First-principles data

One Ar atom in GeO2 in non-crystalline form (most favorable site in one cell, center to nearest glass atom 2.97 Å before insertion, shortest contact after insertion 3.08 Å for Ar–O, no thermal motion) was studied in r2SCAN+rVV10 (remark: a learned potential made the glass), where its harmonic wavenumber of the guest with the glass held still (highest mode) equals 100 cm-1, its harmonic wavenumber of the guest with the glass held still (2nd highest mode) equals 60 cm-1 and its harmonic wavenumber of the guest with the glass held still (3rd highest mode) equals 30 cm-1.